DFT results

Compound; Space group; Theory; Result
CoCrV2; #123; r2SCAN meta-GGA; "mean Bader basin volume (V) 10.5 Å³; mean Bader basin volume (Cr) 13.1 Å³; mean Bader basin volume (Co) 14.4 Å³"
Sn2Ag8Mg; #71; r2SCAN meta-GGA; "plasma frequency 6.35 eV; rms Fermi velocity 10.1 ×10⁵ m/s; resistivity times mean free path 12.8 ×10⁻¹⁶ Ω m²; lowest plasma frequency 5.88 eV; highest plasma frequency 6.70 eV; resistivity times mean free path along best axis 11.9 ×10⁻¹⁶ Ω m²"
Bi4Y2S9; #165; r²SCAN+rVV10 shifted to the HSE06 gap; "refractive index at long wavelengths 3.01; electronic permittivity 9.08; refractive index at 589 nm 3.44; birefringence at long wavelengths 0.042; birefringence at 589 nm 0.004; onset of direct absorption at 1 per μm 2.53 eV"
AuAgPtY; #216; r2SCAN meta-GGA; "electrons per atom (filled shells, Y 4d) 2.1; band centre from the Fermi level (filled shells, Y 4d) -3.14 eV; electrons per atom (filled shells, Pt 5d) 9.2; band centre from the Fermi level (filled shells, Pt 5d) -2.65 eV; electrons per atom (filled shells, Ag 4d) 9.8; band centre from the Fermi level (filled shells, Ag 4d) -4.62 eV"
AlAu3Ca2Ge4; #115; r2SCAN meta-GGA; "electrons per atom (filled shells, Au 5d) 9.6; band centre from the Fermi level (filled shells, Au 5d) -5.51 eV; electrons per atom (filled shells, Al 3p) 2.2; band centre from the Fermi level (filled shells, Al 3p) -4.87 eV; electrons per atom (filled shells, Ge 4s) 1.6; band centre from the Fermi level (filled shells, Ge 4s) -8.80 eV"
GaCuLa2; #123; r2SCAN meta-GGA; "magnetisation 0.022 T; spin polarisation at Fermi level 3 %"
Fr3ICl2; #164; r²SCAN+rVV10; hole mass (in the ab plane) 5.0 m_e
PtFe3; #63; r2SCAN meta-GGA; "reflectance (450 nm) 51 %; reflectance (550 nm) 56 %; reflectance (633 nm) 59 %; reflectance (650 nm) 60 %"
Y5Sb3; #193; r²SCAN+rVV10; "states at the Fermi level per eV per atom of its element (Y 4d) 0.86; states at the Fermi level per eV per atom of its element (Sb 5s) 0.006; states at the Fermi level per eV per atom of its element (Sb 5p) 0.071"
Cr5VSi2; #115; r2SCAN meta-GGA; "elastic constant (C11) 413 GPa; elastic constant (C12) 44.1 GPa; elastic constant (C13) 58.1 GPa; elastic constant (C33) 400 GPa; elastic constant (C44) 147 GPa; elastic constant (C66) 146 GPa"
Cs3BaPb2F9; P-3m1; r2SCAN meta-GGA; "electrons per atom (filled shells, Pb 6p) 0.7; band centre from the valence band top (filled shells, Pb 6p) -4.03 eV; electrons per atom (filled shells, F 2p) 5.7; band centre from the valence band top (filled shells, F 2p) -3.25 eV"
Bi2BaNa2Rb2; #166; r²SCAN shifted to the HSE06 gap+SOC; "refractive index at long wavelengths 3.25; electronic permittivity 10.6; refractive index at 589 nm 2.78; birefringence at long wavelengths 0.119; birefringence at 589 nm 0.047; onset of direct absorption at 1 per μm 0.52 eV"